## ScIn3O6 in Pmn2_1, No. 31
r2SCAN+D3(BJ)-ATM results
remark: doubtful: it includes the strain energy of another functional's geometry
enthalpy of mixing ΔH_mix from the Pnma end members Sc2O3 and In2O3: 1.107 meV/atom

## Sc7InO12 in Pm, No. 6
r2SCAN+D3(BJ)-ATM results
remark: doubtful: it includes the strain energy of another functional's geometry
enthalpy of mixing ΔH_mix from the Pnma end members Sc2O3 and In2O3: 7.779 meV/atom